Calculations on Ag3PdY4 (Im-3m, no. 229) with r²SCAN, from the optical spectrum yield an ωp,intra of 5.08 eV.

Calculations on ThSiS (I4/mmm, no. 139) with r²SCAN, from the optical spectrum yield an ωp,intra of 3.34 eV.

Calculations on PtNaB (Pbam, no. 55) (wavelength: 413, thickness: 10) with r²SCAN, from the optical spectrum yield an ωp,intra of 4.30 eV.

With r²SCAN, from the optical spectrum, we obtain for RuBr2F (Immm, no. 71) an ωp,intra of 1.76 eV.

Calculations on InZr2NS2 (R-3m) with r²SCAN+rVV10, from the optical spectrum yield an ωp,intra of 4.55 eV.

Calculations on Ba3NaN (P63/mmc, no. 194) with r²SCAN+rVV10, from the optical spectrum yield an ωp,intra of 2.71 eV.

With r²SCAN+rVV10, from the optical spectrum, we obtain for PdTa2Se6 (C2/m) an ωp,intra of 1.58 eV.

Calculations on Pd3S8 (R-3, no. 148) with r²SCAN, from the optical spectrum yield an ωp,intra of 3.64 eV.

With r²SCAN+rVV10, from the optical spectrum, we obtain for CaAc2Te7 (Pmmn) an ωp,intra of 5.19 eV.

With r²SCAN, from the optical spectrum, we obtain for NiBe5B2 (I4/mcm) an ωp,intra of 5.16 eV.

With r²SCAN, from the optical spectrum, we obtain for Au5K (P6/mmm, no. 191) an ωp,intra of 5.58 eV.

Calculations on In3Pt4Pd2Y3 (C2/m, no. 12) (wavelength: 633, thickness: 10) with PBEsol, from the optical spectrum yield an ωp,intra of 4.34 eV.